La2AgCuO2Te2 [P-4m2, #115] / HSE06 / computed Eg: 2.44 eV
NaCePdSe3 [P21/m] / r²SCAN+rVV10 / average interband dielectric loss factor ε″ over the 800–2500 nm band: 6.9
MgCoCr4O8 [F-43m] / HSE06 / computed direct band gap: 4.47 eV
VFeIrAl [F-43m, #216] / r2SCAN / number of electrons in occupied 3p states per Al atom: 2.6 / centroid of the occupied Al 3p PDOS (EF = 0): -4.12 eV
orthorhombic perovskite SrRhO3 / r2SCAN / formation energy: -1.83 eV per atom
YAg2Ga2 [P4/nmm, #129] / r2SCAN / formation energy: -0.35 eV per atom
KTl2BS3 [P21/m] / r²SCAN+rVV10 shifted to the HSE06 gap / computed E_onset − Eg: 0.51 eV / direct absorption onset at α = 10 μm⁻¹: 2.82 eV / linear absorption coefficient (direct transitions, 589 nm): 0.075 per μm / limiting efficiency of a 0.5-micrometre-thick solar cell based on the direct absorption spectrum: 12.1 %
LaInGeSe4 [P21] / HSE06 / computed Eg: 1.54 eV